| crystal | method | remark | ΔEr (each adsorbed species calculated separately) [eV] |
|---|---|---|---|
| decomposition of chemisorbed or physisorbed CH₃NCCH to surface-bound CH₂NCCH and H on Al/Co-terminated CoAl(110) | optB88-vdW//rev-vdW-DF2 | not checked against measurements | -0.07 |